{"compound": "Hf2Zr3In3", "space_group": "Immm", "method": "r²SCAN", "In 5p orbital occupancy per atom": 2.3, "DOS-weighted average of E − E_F over occupied In 5p states [eV]": -2.50}
{"compound": "Gd2 O14 S2 Te2 Zn1", "space_group": "No. 2", "method": "r²SCAN", "Gd 5d orbital occupancy per atom": 1.1, "centroid of the occupied Gd 5d PDOS (E_VBM = 0) [eV]": -3.51, "Gd 4f orbital occupancy per atom": 7.1, "centroid of the occupied Gd 4f PDOS (E_VBM = 0) [eV]": -2.72, "Zn 3d orbital occupancy per atom": 9.9, "centroid of the occupied Zn 3d PDOS (E_VBM = 0) [eV]": -3.95}
{"compound": "Br8 In1 Na6", "space_group": "No. 225", "method": "r2SCAN+rVV10", "In 5s orbital occupancy per atom": 1.4, "centroid of the occupied In 5s PDOS (E_VBM = 0) [eV]": -4.52, "In 5p orbital occupancy per atom": 1.3, "Br 4p orbital occupancy per atom": 5.6, "centroid of the occupied Br 4p PDOS (E_VBM = 0) [eV]": -3.67}
{"compound": "Ag4 Cu1 Ga2", "space_group": "No. 65", "method": "r²SCAN", "Ga 4p orbital occupancy per atom": 2.6, "DOS-weighted average of E − E_F over occupied Ga 4p states [eV]": -3.45}
{"compound": "Ba3 Ge16 Rh4", "space_group": "No. 139", "method": "r²SCAN", "Ba 5p orbital occupancy per atom": 6.0, "DOS-weighted average of E − E_F over occupied Ba 5p states [eV]": -13.65, "Rh 4d orbital occupancy per atom": 8.4, "DOS-weighted average of E − E_F over occupied Rh 4d states [eV]": -2.96, "Ge 4s orbital occupancy per atom": 1.5, "DOS-weighted average of E − E_F over occupied Ge 4s states [eV]": -8.37}
{"compound": "Cu2PdSi", "space_group": "Cmcm", "method": "r²SCAN", "Cu 3d orbital occupancy per atom": 9.7, "DOS-weighted average of E − E_F over occupied Cu 3d states [eV]": -3.58, "Pd 4d orbital occupancy per atom": 9.4, "DOS-weighted average of E − E_F over occupied Pd 4d states [eV]": -3.84, "Si 3p orbital occupancy per atom": 3.2, "DOS-weighted average of E − E_F over occupied Si 3p states [eV]": -4.78}
{"compound": "In1 Mg1 Se3 Y1", "space_group": "No. 63", "method": "r2SCAN+rVV10", "Y 4d orbital occupancy per atom": 1.8, "In 5s orbital occupancy per atom": 1.9, "centroid of the occupied In 5s PDOS (E_VBM = 0) [eV]": -3.04, "In 5p orbital occupancy per atom": 0.9, "Se 4p orbital occupancy per atom": 4.9, "centroid of the occupied Se 4p PDOS (E_VBM = 0) [eV]": -2.32}
{"compound": "In5 Ir1 Th1", "space_group": "No. 123", "method": "r²SCAN", "Th 6d orbital occupancy per atom": 3.1, "DOS-weighted average of E − E_F over occupied Th 6d states [eV]": -2.73, "Th 5f orbital occupancy per atom": 0.5, "DOS-weighted average of E − E_F over occupied Th 5f states [eV]": -1.07, "Ir 5d orbital occupancy per atom": 8.1, "DOS-weighted average of E − E_F over occupied Ir 5d states [eV]": -2.67}